Computed values

At the r2SCAN meta-GGA level, a substitutional Sc impurity at the Al site neighboring a substitutional Si impurity at the Al site in wurtzite aluminum nitride (P6<sub>3</sub>mc, No. 186) (charge -1, atom: N with 1 Si at 1.78 Å, 2 Al at 1.84 to 1.85 Å and 1 Sc at 2.14 Å, 1.8 Å from the defect) shows a Bader charge of N (ground state) of -2.28 e and a change in the Bader charge of N (from the perfect crystal) of 0.12 e. According to r²SCAN on r²SCAN+rVV10 geometries, an N atom (in Cl2H3N2Si; bonded to 2 H and N; accepting an H bond from N, donating an H bond to N) of the adsorbed product of the step N-SiCl3* + N2H4 → N-SiCl2(NHNH2)* + HCl (earlier: SiCl4 binds at N-H and loses Cl as HCl) on β-Si<sub>3</sub>N<sub>4</sub>(0001) slab terminated by 6.0 NH<sub>2</sub> and 6.0 NH per square nanometer of surface (areal coverage of 0.67 per square nanometer) (remark: the product may have lower forms) has a Bader charge of N (ground state) of -0.80 e, a Bader charge of N (with the core hole, counting its charge) of -0.92 e and an adsorbate's gain of Bader electrons with the core hole (which overstates the charge transfer) of 0.12. According to r2SCAN meta-GGA, a substitutional Al impurity at the Ga site neighboring a substitutional Ca impurity at the Ga site in wurtzite gallium(III) nitride (q = -1) has a Bader charge of N (one atom 3.4 Å from the defect's centre) of -1.80 e, a Bader charge of N (one atom 3.5 Å from the defect's centre) of -1.62 e, a Bader charge of Ga (one atom 3.6 Å from the defect's centre) of 1.60 e, a Bader charge of N (one atom 3.7 Å from the defect's centre) of -1.67 e, a Bader charge of Ga (one atom 4.1 Å from the defect's centre) of 1.61 e and a Bader charge of Ga (mean over 3 atoms 4.2 Å from the defect's centre) of 1.61 e. At the r²SCAN on r²SCAN+rVV10 geometries level, an N atom (bonded to H and 2 C, and to Al of the surface) of intact adsorbed HNMe2 on bare amorphous Al2O3 (coverage 0.90 per nm²) (remark: one small patch, and a learned potential made the glass) shows a Bader charge of N (ground state) of -1.27 e, a Bader charge of N (with the core hole, counting its charge) of -1.25 e and an adsorbate's gain of Bader electrons with the core hole (which overstates the charge transfer) of 0.11.